## GePN<sub>3</sub> [Cc]
DFT-r2SCAN results
theoretical Kane energy at the minimum direct band gap: 1.45 eV

## icosahedral boron arsenide (B<sub>6</sub>As)
r2SCAN+rVV10 results
theoretical Kane energy at the minimum direct band gap: 0.00 eV

## Y<sub>2</sub>VO<sub>5</sub> [C2/c]
r2SCAN+U results
theoretical Kane energy at the minimum direct band gap: 0.00 eV
theoretical optical absorption edge minus bandgap: 1.06 eV
Δn(589 nm): 0.115
n at 589 nm: 2.16

## CdIn<sub>2</sub>Se<sub>4</sub> (cadmium indium selenide) [I-42m]
DFT-r2SCAN results
theoretical Kane energy at the minimum direct band gap: 5.21 eV

## spinel manganese ferrite
r2SCAN+U results
theoretical Kane energy at the minimum direct band gap: 0.03 eV
theoretical optical absorption edge minus bandgap: 0.62 eV
Δn(589 nm): 0.000
n at 589 nm: 2.73
observed: refractive index 2.3 (jacobsite, at 589 nm)

## gamma-sodium ferrite
r2SCAN+U results
theoretical Kane energy at the minimum direct band gap: 0.12 eV
theoretical optical absorption edge minus bandgap: 0.05 eV
Δn(589 nm): 0.032
n at 589 nm: 2.01

## Cu<sub>5</sub>V<sub>2</sub>O<sub>10</sub> [P2<sub>1</sub>/c]
r2SCAN+U results
theoretical Kane energy at the minimum direct band gap: 0.06 eV
theoretical optical absorption edge minus bandgap: 0.44 eV
Δn(589 nm): 0.167
n at 589 nm: 2.80

## SrCu<sub>3</sub>Sn<sub>4</sub>O<sub>12</sub> [Im-3]
r2SCAN+U results
theoretical Kane energy at the minimum direct band gap: 0.00 eV
theoretical optical absorption edge minus bandgap: 0.82 eV
Δn(589 nm): 0.000
n at 589 nm: 2.26

## rutile tin dioxide [P4<sub>2</sub>/mnm]
DFT-r2SCAN results
theoretical Kane energy at the minimum direct band gap: 0.00 eV

## TlY<sub>2</sub>CuS<sub>4</sub> [Cmcm], gap: G0W0, wavelength: 248, thickness: 500
DFT-r2SCAN results
theoretical Kane energy at the minimum direct band gap: 0.00 eV

## γ-dicalcium silicate [Pnma], gap: HSE06, wavelength: 589, thickness: 500
DFT-r2SCAN results
theoretical Kane energy at the minimum direct band gap: 0.00 eV

## monoclinic AlNbO4 [C2/m], gap: HSE06, wavelength: 589, thickness: 500
DFT-r2SCAN results
theoretical Kane energy at the minimum direct band gap: 0.41 eV

## RbInTe2 [I4/mcm]
r2SCAN+rVV10 results
theoretical Kane energy at the minimum direct band gap: 0.00 eV

## MgV<sub>4</sub>O<sub>10</sub> [P-1]
r2SCAN+U results
theoretical Kane energy at the minimum direct band gap: 0.04 eV
theoretical optical absorption edge minus bandgap: 0.38 eV
Δn(589 nm): 0.329
n at 589 nm: 2.42

## ordered InTe<sub>0.5</sub>S<sub>0.5</sub> [P3m1]
DFT-r2SCAN results
theoretical Kane energy at the minimum direct band gap: 1.01 eV

## HgIn4P4S [Cm]
r2SCAN+rVV10 results
theoretical Kane energy at the minimum direct band gap: 7.59 eV

## CuGa<sub>3</sub>P<sub>2</sub>Se<sub>2</sub> [P-4m2]
DFT-r2SCAN results
theoretical Kane energy at the minimum direct band gap: 3.11 eV

## SrGa<sub>2</sub>O<sub>4</sub> (strontium gallate) [P2<sub>1</sub>/c], gap: HSE06, wavelength: 589, thickness: 500
DFT-r2SCAN results
theoretical Kane energy at the minimum direct band gap: 3.41 eV

## SrSn3S4 [R3m], gap: HSE06, wavelength: 589, thickness: 500
DFT-r2SCAN results
theoretical Kane energy at the minimum direct band gap: 0.11 eV

## orthorhombic lanthanum dititanate [Cmc2<sub>1</sub>]
DFT-r2SCAN results
theoretical Kane energy at the minimum direct band gap: 0.18 eV

## Ca<sub>2</sub>V<sub>3</sub>O<sub>8</sub> [C2/m]
r2SCAN+U results
theoretical Kane energy at the minimum direct band gap: 0.00 eV
theoretical optical absorption edge minus bandgap: 0.45 eV
Δn(589 nm): 0.340
n at 589 nm: 2.20

## cubic scandium oxide [Ia-3]
DFT-r2SCAN results
theoretical Kane energy at the minimum direct band gap: 0.00 eV

## CaTi<sub>2</sub>SnO<sub>6</sub> [Pmn2<sub>1</sub>], gap: G0W0, wavelength: 633, thickness: 500
DFT-r2SCAN results
theoretical Kane energy at the minimum direct band gap: 0.05 eV

## Y<sub>2</sub>Ge<sub>2</sub>O<sub>7</sub> (yttrium pyrogermanate) [P4<sub>3</sub>2<sub>1</sub>2]
DFT-r2SCAN results
theoretical Kane energy at the minimum direct band gap: 1.53 eV